Calculated properties

Ca3Ru2O7 (Cmc21)
functional: r2SCAN+DMFT at 600 K, paramagnetic, with an assumed rate for phonons
ρ(T = 600 K) calculated within DMFT: 543 μΩ·cm

Cr5Se8 (C2/m, No. 12)
functional: r2SCAN+DMFT at 600 K with a fixed double counting, paramagnetic, with an assumed rate for phonons
ρ(T = 600 K) calculated within DMFT: 564 μΩ·cm
Seebeck coefficient S at T = 600 K from dynamical mean-field theory: 51.5 μV K⁻¹

Ge6Mn6Y (P6/mmm, No. 191)
functional: r2SCAN+DMFT at 600 K with a fixed double counting, paramagnetic, with an assumed rate for phonons
ρ(T = 600 K) calculated within DMFT: 174 μΩ·cm
S(600 K) from paramagnetic DMFT: -5 μV K⁻¹

Mn3SiW2 (P63/mmc, No. 194)
functional: r2SCAN+DMFT at 600 K with a fixed double counting, paramagnetic, with an assumed rate for phonons
ρ(T = 600 K) calculated within DMFT: 74 μΩ·cm

Mn3Ta (P3m1, No. 156)
functional: r2SCAN+DMFT at 600 K with a fixed double counting, paramagnetic, with an assumed rate for phonons
ρ(T = 600 K) calculated within DMFT: 105 μΩ·cm
Seebeck coefficient S at T = 600 K from dynamical mean-field theory: -4.3 μV K⁻¹

CoFe4V (P4/mmm, No. 123)
functional: r2SCAN+DMFT at 600 K with a fixed double counting, paramagnetic, with an assumed rate for phonons
ρ(T = 600 K) calculated within DMFT: 113 μΩ·cm
S(600 K) from paramagnetic DMFT: -8 μV K⁻¹

GeMg3Ni2 (Fd-3m, No. 227)
functional: r2SCAN+DMFT at 600 K with a fixed double counting, paramagnetic, with an assumed rate for phonons
remark: with mostly assumed scattering
ρ(T = 600 K) calculated within DMFT: 37 μΩ·cm
Seebeck coefficient S at T = 600 K from dynamical mean-field theory: -2 μV K⁻¹

AlErFe (Amm2, No. 38)
functional: r2SCAN+DMFT at 600 K with a fixed double counting, paramagnetic, with an assumed rate for phonons
ρ(T = 600 K) calculated within DMFT: 148 μΩ·cm

Fe8Al2Si (C2/m)
functional: r2SCAN+DMFT at 600 K with a fixed double counting, paramagnetic, with an assumed rate for phonons
ρ(T = 600 K) calculated within DMFT: 155 μΩ·cm
Seebeck coefficient S at T = 600 K from dynamical mean-field theory: -9.7 μV K⁻¹

Co5Ru3 (Cmmm)
functional: r2SCAN+DMFT at 600 K with a fixed double counting, paramagnetic, with an assumed rate for phonons
remark: with mostly assumed scattering
ρ(T = 600 K) calculated within DMFT: 22 μΩ·cm

Bi2Fe (I4/mcm, No. 140)
functional: r2SCAN+DMFT at 600 K with a fixed double counting, paramagnetic, with an assumed rate for phonons
ρ(T = 600 K) calculated within DMFT: 121 μΩ·cm
Seebeck coefficient S at T = 600 K from dynamical mean-field theory: -1.7 μV K⁻¹

monoclinic Cr3S4
functional: r2SCAN+DMFT at 600 K with a fixed double counting, paramagnetic, with an assumed rate for phonons
ρ(T = 600 K) calculated within DMFT: 514 μΩ·cm
Seebeck coefficient S at T = 600 K from dynamical mean-field theory: -17.4 μV K⁻¹

Al2Fe8Ge (C2/m, No. 12)
functional: r2SCAN+DMFT at 600 K with a fixed double counting, paramagnetic, with an assumed rate for phonons
ρ(T = 600 K) calculated within DMFT: 156 μΩ·cm
S(600 K) from paramagnetic DMFT: -8 μV K⁻¹

Fe2Ni (Cmcm, No. 63)
functional: r2SCAN+DMFT at 600 K with a fixed double counting, paramagnetic, with an assumed rate for phonons
ρ(T = 600 K) calculated within DMFT: 81 μΩ·cm
Seebeck coefficient S at T = 600 K from dynamical mean-field theory: -0.3 μV K⁻¹

CrN5Ti4 (I4/mmm, No. 139)
functional: r2SCAN+DMFT at 600 K, paramagnetic, with an assumed rate for phonons
remark: with mostly assumed scattering
ρ(T = 600 K) calculated within DMFT: 41 μΩ·cm
Seebeck coefficient S at T = 600 K from dynamical mean-field theory: -1.4 μV K⁻¹

D019 Fe3Sn (P63/mmc)
functional: r2SCAN+DMFT at 600 K with a fixed double counting, paramagnetic, with an assumed rate for phonons
ρ(T = 600 K) calculated within DMFT: 134 μΩ·cm
S(600 K) from paramagnetic DMFT: -8 μV K⁻¹

CFe3Mo3 (Fd-3m, No. 227)
functional: r2SCAN+DMFT at 600 K with a fixed double counting, paramagnetic, with an assumed rate for phonons
ρ(T = 600 K) calculated within DMFT: 78 μΩ·cm

Heusler MnNi2Si
functional: r2SCAN+DMFT at 600 K with a fixed double counting, paramagnetic, with an assumed rate for phonons
ρ(T = 600 K) calculated within DMFT: 100 μΩ·cm
Seebeck coefficient S at T = 600 K from dynamical mean-field theory: 16.1 μV K⁻¹

Pd5Sc6 (Immm, No. 71)
functional: r2SCAN+DMFT at 600 K with a fixed double counting, paramagnetic, with an assumed rate for phonons
remark: with mostly assumed scattering
ρ(T = 600 K) calculated within DMFT: 48 μΩ·cm
Seebeck coefficient S at T = 600 K from dynamical mean-field theory: 11.6 μV K⁻¹

B2CrMn (Amm2, No. 38)
functional: r2SCAN+DMFT at 600 K with a fixed double counting, paramagnetic, with an assumed rate for phonons
ρ(T = 600 K) calculated within DMFT: 61.7 μΩ·cm

Co2GdIn (Pmma, No. 51)
functional: r2SCAN+DMFT at 600 K with a fixed double counting, paramagnetic, with an assumed rate for phonons
ρ(T = 600 K) calculated within DMFT: 75.3 μΩ·cm

Fe14GaGe (Cmmm)
functional: r2SCAN+DMFT at 600 K with a fixed double counting, paramagnetic, with an assumed rate for phonons
ρ(T = 600 K) calculated within DMFT: 106 μΩ·cm
S(600 K) from paramagnetic DMFT: 2 μV K⁻¹

Mn3SnC (Pm-3m)
functional: r2SCAN+DMFT at 600 K with a fixed double counting, paramagnetic, with an assumed rate for phonons
ρ(T = 600 K) calculated within DMFT: 217 μΩ·cm
Seebeck coefficient S at T = 600 K from dynamical mean-field theory: 4.6 μV K⁻¹

MnRu3 (P63/mmc, No. 194)
functional: r2SCAN+DMFT at 600 K with a fixed double counting, paramagnetic, with an assumed rate for phonons
remark: with mostly assumed scattering
ρ(T = 600 K) calculated within DMFT: 16 μΩ·cm
Seebeck coefficient S at T = 600 K from dynamical mean-field theory: -12 μV K⁻¹